First-principles data

freestanding ZrO$_{2}$ membrane with (111) faces and 5 cation layers, derived from the centrosymmetric Pbcn polymorph, orientation given for a 5.0 × 5.6 × 5.2 Å bulk cell, each surface with 2 NH in place of 2 O per 48 Å² | r2SCAN+rVV10 (remark: not checked against measurements; the Pbcn crystal isn't quite a minimum; it may have no barrier to the lower form; only metastable) | mean bond length of N bound to 3 cations (at the surface): 2.10 Å | mean Bader charge of N bound to 3 cations (at the surface): -1.69 e | mean bond length of NH2 bound to 2 cations (at the surface): 2.30 Å | mean Bader charge of NH2 bound to 2 cations (at the surface): -0.63 e